{"compound": "nickel", "space_group": "#194", "method": "PBEsol", "density [g/cm³]": 9.376, "mean distance to the nearest neighbour [Å]": 2.448, "lattice constant a [Å]": 2.448, "lattice constant c [Å]": 8.013, "mean distance from the Ni site to its 12 nearest neighbours [Å]": 2.450, "experiment": "Ni (fcc, Fm-3m): density 8.9 g/cm³ (298 K)"}
{"compound": "In9Ga3Se6TeS5", "space_group": "P31m", "system": "-1% biaxial strain in the (0001) plane", "method": "r2SCAN+rVV10", "calculated band gap [eV]": 1.16}